DFT results

[r2SCAN+rVV10] C18H7F5 (C2/c): distance to the next valence band = 0.00 eV
[r²SCAN] NaBa4Sb3O12 (#229): distance to the next valence band = 0.00 eV
[r2SCAN+rVV10] K5PaSe5 (C2/m): distance to the next valence band = 0.00 eV
[r2SCAN+rVV10] Ac2GeI2 (#166): distance to the next valence band = 0.00 eV
[r²SCAN] CsCO2N6 (P21/c): distance to the next valence band = 0.00 eV
[r2SCAN+rVV10] C16H14N2O (P-1): distance to the next valence band = 0.00 eV
[r2SCAN+rVV10] Ba3ScBi3 (#64): distance to the next valence band = 0.09 eV
[r2SCAN+rVV10] Tl2CaMgBr6 (#148): distance to the next valence band = 0.00 eV